- PbAl2SnO6 [R3]: PBE0@PBE computed bandgap energy 3.18 eV
- GeH [P-3m1]: HSE06@PBE computed bandgap energy 1.67 eV